First-principles data

InGeS3 [C2/m]
functional: r2SCAN+rVV10 shifted to the HSE06 gap
calculated absorption onset relative to the band gap: 0.34 eV
energy at which direct absorption first reaches 10 per micrometre: 2.76 eV
direct absorption coefficient at 589 nm: 3.8 per μm
limiting efficiency of a 0.5-micrometre-thick solar cell based on the direct absorption spectrum: 20.8 %

Cs5GeP3 [Pnma]
functional: r2SCAN+rVV10 shifted to the HSE06 gap
calculated absorption onset relative to the band gap: 0.25 eV
energy at which direct absorption first reaches 10 per micrometre: 2.27 eV
direct absorption coefficient at 589 nm: 5.7 per μm
limiting efficiency of a 0.5-micrometre-thick solar cell based on the direct absorption spectrum: 22.9 %

Cs3Pt2O4 [Cmcm]
functional: r2SCAN shifted to the HSE06 gap
calculated absorption onset relative to the band gap: 0.01 eV
energy at which direct absorption first reaches 10 per micrometre: 1.14 eV
direct absorption coefficient at 589 nm: 1.8 per μm
limiting efficiency of a 0.5-micrometre-thick solar cell based on the direct absorption spectrum: 30.0 %

MgMoF6 [P-31c]
functional: r2SCAN+U shifted to the HSE06 gap
calculated absorption onset relative to the band gap: 2.92 eV
energy at which direct absorption first reaches 10 per micrometre: 5.40 eV
direct absorption coefficient at 589 nm: 0.00 per μm
limiting efficiency of a 0.5-micrometre-thick solar cell based on the direct absorption spectrum: 0.3 %

Ni9O10 [P-1]
functional: r2SCAN+U shifted to the HSE06 gap
calculated absorption onset relative to the band gap: 0.17 eV
energy at which direct absorption first reaches 10 per micrometre: 2.27 eV
direct absorption coefficient at 589 nm: 5.5 per μm
limiting efficiency of a 0.5-micrometre-thick solar cell based on the direct absorption spectrum: 20.3 %

CaInP [Pnma]
functional: r2SCAN+rVV10 shifted to the HSE06 gap
calculated absorption onset relative to the band gap: 0.11 eV
energy at which direct absorption first reaches 10 per micrometre: 1.65 eV
direct absorption coefficient at 589 nm: 38 per μm
limiting efficiency of a 0.5-micrometre-thick solar cell based on the direct absorption spectrum: 10.6 %

Pr2MgIrO6 [P21/c]
functional: r2SCAN shifted to the HSE06 gap
remark: 4f levels left out
calculated absorption onset relative to the band gap: 0.02 eV
energy at which direct absorption first reaches 10 per micrometre: 1.58 eV
direct absorption coefficient at 589 nm: 16 per μm
limiting efficiency of a 0.5-micrometre-thick solar cell based on the direct absorption spectrum: 23.3 %

Ca2CeWO6 [R-3]
functional: r2SCAN+U shifted to the HSE06 gap
calculated absorption onset relative to the band gap: 0.59 eV
energy at which direct absorption first reaches 10 per micrometre: 2.52 eV
direct absorption coefficient at 589 nm: 1.6 per μm
limiting efficiency of a 0.5-micrometre-thick solar cell based on the direct absorption spectrum: 9.5 %